{"formula": "PbS2Ta", "sg": "P63/mmc", "xc": "r2SCAN+rVV10", "α_sol (flat surface) [%]": 51, "Q_LSP (−ε′/ε″) at 633 nm": 0.00, "R at 633 nm [%]": 37}
{"formula": "BaGeIn3", "sg": "I4mm", "xc": "r²SCAN", "α_sol (flat surface) [%]": 37, "Q_LSP (−ε′/ε″) at 532 nm": 0.32, "R at 532 nm [%]": 64, "daylight transmittance at a film thickness of 10 nm [%]": 16, "ΔR between polarizations at 532 nm [points]": 2}
{"formula": "SrMgSbAs", "sg": "P4/nmm", "xc": "r²SCAN", "α_sol (flat surface) [%]": 53, "Q_LSP (−ε′/ε″) at 555 nm": 0.00, "R at 555 nm [%]": 18, "daylight transmittance at a film thickness of 10 nm [%]": 74, "ΔR between polarizations at 555 nm [points]": 18, "median-to-maximum ratio of the plasma frequencies along the three principal axes": 1}
{"formula": "P8ZnZr7", "sg": "Fm-3m", "xc": "r²SCAN", "α_sol (flat surface) [%]": 46, "Q_LSP (−ε′/ε″) at 633 nm": 0.00, "R at 633 nm [%]": 50, "daylight transmittance at a film thickness of 10 nm [%]": 34, "ΔR between polarizations at 633 nm [points]": 0, "median-to-maximum ratio of the plasma frequencies along the three principal axes": 1}
{"formula": "HgPd5Se", "sg": "P4/mmm", "xc": "r²SCAN", "α_sol (flat surface) [%]": 37, "Q_LSP (−ε′/ε″) at 633 nm": 0.29, "R at 633 nm [%]": 62, "daylight transmittance at a film thickness of 10 nm [%]": 23, "ΔR between polarizations at 633 nm [points]": 0, "mean interband contribution to Im ε between 800 and 2500 nm": 50.0}
{"formula": "Au3RhSn4", "sg": "P2/m", "xc": "r2SCAN+rVV10", "α_sol (flat surface) [%]": 30, "Q_LSP (−ε′/ε″) at 633 nm": 0.55, "R at 633 nm [%]": 69, "daylight transmittance at a film thickness of 10 nm [%]": 21, "ΔR between polarizations at 633 nm [points]": 19, "mean interband contribution to Im ε between 800 and 2500 nm": 41.1}
{"formula": "PtSi2", "sg": "Fm-3m", "xc": "r²SCAN", "α_sol (flat surface) [%]": 49, "Q_LSP (−ε′/ε″) at 633 nm": 0.00, "R at 633 nm [%]": 30, "daylight transmittance at a film thickness of 10 nm [%]": 44, "ΔR between polarizations at 633 nm [points]": 0, "median-to-maximum ratio of the plasma frequencies along the three principal axes": 1}
{"formula": "TlAg4Te4", "sg": "C2/m", "xc": "r2SCAN+rVV10", "α_sol (flat surface) [%]": 53, "Q_LSP (−ε′/ε″) at 633 nm": 0.00, "R at 633 nm [%]": 49, "daylight transmittance at a film thickness of 10 nm [%]": 48, "ΔR between polarizations at 633 nm [points]": 36}
{"formula": "ScSn", "sg": "I41/amd", "xc": "r²SCAN", "α_sol (flat surface) [%]": 46, "Q_LSP (−ε′/ε″) at 633 nm": 0.00, "R at 633 nm [%]": 53, "daylight transmittance at a film thickness of 10 nm [%]": 18, "ΔR between polarizations at 633 nm [points]": 15, "median-to-maximum ratio of the plasma frequencies along the three principal axes": 1}
{"formula": "Ti3SiC2", "sg": "P63/mmc", "xc": "r²SCAN", "α_sol (flat surface) [%]": 46, "Q_LSP (−ε′/ε″) at 633 nm": 0.00, "R at 633 nm [%]": 52, "daylight transmittance at a film thickness of 10 nm [%]": 22, "ΔR between polarizations at 633 nm [points]": 1}
{"formula": "RhTe2", "sg": "Fm-3m", "xc": "r²SCAN", "α_sol (flat surface) [%]": 43, "Q_LSP (−ε′/ε″) at 633 nm": 0.12, "R at 633 nm [%]": 53, "daylight transmission through a film of thickness 10 nm [%]": 25}
{"formula": "Ba3Bi4I2", "sg": "I4/mmm", "xc": "r²SCAN", "α_sol (flat surface) [%]": 40, "Q_LSP (−ε′/ε″) at 633 nm": 0.73, "R at 633 nm [%]": 64, "daylight transmittance at a film thickness of 10 nm [%]": 77, "ΔR between polarizations at 633 nm [points]": 57}